{"compound": "Ti4AuAlC2", "space_group": "P-6m2, no. 187", "method": "DFT-r2SCAN", "absorption cross section per particle volume (C_abs/V) for a small sphere immersed in water, 400 to 700 nm [μm²/μm³]": 14, "absorption cross section per particle volume (C_abs/V) for a small sphere immersed in water, 700 to 1350 nm [μm²/μm³]": 5.8}
{"compound": "PdAgAu2", "space_group": "P4/mmm, no. 123", "method": "DFT-r2SCAN", "absorption cross section per particle volume (C_abs/V) for a small sphere immersed in water, 400 to 700 nm [μm²/μm³]": 21, "absorption cross section per particle volume (C_abs/V) for a small sphere immersed in water, 700 to 1350 nm [μm²/μm³]": 5.6}
{"compound": "Ba2CaPt7B2", "space_group": "R-3m, no. 166", "method": "DFT-r2SCAN", "absorption cross section per particle volume (C_abs/V) for a small sphere immersed in water, 400 to 700 nm [μm²/μm³]": 19, "absorption cross section per particle volume (C_abs/V) for a small sphere immersed in water, 700 to 1350 nm [μm²/μm³]": 4.7}
{"compound": "Cu5Au4Al", "space_group": "P-1, no. 2", "method": "DFT-r2SCAN", "absorption cross section per particle volume (C_abs/V) for a small sphere immersed in water, 400 to 700 nm [μm²/μm³]": 27, "absorption cross section per particle volume (C_abs/V) for a small sphere immersed in water, 700 to 1350 nm [μm²/μm³]": 1.3}